{"compound": "dissociation of cyclo[CH2CH2CH2CHCHCH]* into chd* and H* on the Rh(100) surface", "system": "chd: 1,3-cyclohexadiene", "method": "r2SCAN+rVV10//rev-vdW-DF2", "remark": "the same calculation in rev-vdW-DF2 missed its lab check", "activation energy (Ea) relative to the adsorbed reactant state [eV]": 0.25}